{"compound": "antimony telluride (Sb₂Te₃)", "system": "recoiling Te atom, tetradymite structure, bonded to 3 Sb, 140-atom cell at 0 K, at r2SCAN+rVV10's lattice, kicked about 3° off [10-10], 64° from pointing at a bonded neighbour, on a line that passes 1.8 Å from the Sb atom 4.9 Å ahead, one trajectory after a recoil of 8.29 eV", "method": "PBEsol on r2SCAN geometries", "remark": "not checked against measurements", "energy stored in the relaxed damage [eV]": 2.95}
{"compound": "4H-SiC", "space_group": "P63mc", "system": "Be on Si's site next to P on C's site, 4H polytype, charge 0, spin 1/2, on the hexagonal site of Si and the quasi-cubic site of C, about C1 symmetry, nucleus: Si with 4 C at 1.86 to 1.90 Å, 4.56 Å from the atom with the most spin", "method": "PBEsol on HSE06 geometries", "remark": "the isotropic part lacks core polarization", "isotropic ²⁹Si hyperfine coupling a [MHz]": -10.2, "axial ²⁹Si hyperfine coupling b (A∥ = a + 2b) [MHz]": -2.60}
{"compound": "Al(C₂H₅)₃Cl/Ni₂Al₃(101̄1) (Al-terminated)", "method": "rev-vdW-DF2", "net Bader charge on the adsorbate [e]": -0.93, "work function change on adsorption (one adsorbate per 1.21 nm²) [eV]": -0.22, "highest harmonic wavenumber of the adsorbate [cm-1]": 2984}
{"compound": "β-Si3N4(0001) with 6.0 F and 6.0 NH per nm²", "system": "etch step (*N)SiF3 + HF(g) + H2O(g) → *NH + H2O(g) + SiF4(g) (HF breaking the last Si-N back bond, with H2O as the proton's relay; once the site has reacted with 2 HF), 1.50 nm² cell", "method": "HSE06-D3(BJ)//r2SCAN+rVV10", "remark": "r2SCAN+rVV10 missed its lab check on barriers", "activation barrier (from the adsorbed state) [eV]": 1.34, "transition-state energy (relative to the separated reactants) [eV]": 0.38, "reverse barrier (from the adsorbed products) [eV]": 1.83}
{"compound": "the gas-phase protolysis SiCl(CH3)3 + HBr → SiBrCl(CH3)2 + CH4", "method": "ωB97X-D3(BJ)", "reaction entropy at 298 K and 1 bar [J/(mol K)]": 2.0, "zero-point contribution to the reaction enthalpy [kJ/mol]": 8.4}
{"compound": "hexagonal hafnium diboride (HfB₂)", "space_group": "P6/mmm", "system": "dissolved Ta, rich limits set by the pure elements or spontaneous vacancies, ignoring other compounds", "method": "r2SCAN", "remark": "not checked against measurements; may not be converged with the cell's size; this route is in doubt", "equilibrium activation energy of diffusion as an interstitial, from its most stable site (Hf-rich) [eV]": 15.42, "equilibrium activation energy of diffusion as an interstitial, from its most stable site (B-rich) [eV]": 18.63}
{"compound": "isolated Ti adatom at the A step of stepped Hf(0001) (square microfacet)", "method": "r2SCAN+rVV10", "remark": "this method missed its lab check on metal adatoms; the program warned about an electronic state; the slab's magnetism may be an artefact", "adsorption energy at the step's foot, from the free atom (negative if bound) [eV]": -4.584}
{"compound": "AlH₂Cl + SiH₄ → AlH₃ + SiH₃Cl (gas-phase ligand exchange)", "method": "ωB97M-V//ωB97X-D3(BJ)", "Eckart tunneling factor at the highest transition state (100 °C)": 1, "Eckart tunneling factor at the highest transition state (200 °C)": 1, "Eckart tunneling factor at the highest transition state (300 °C)": 1, "Eckart tunneling factor at the highest transition state (400 °C)": 1}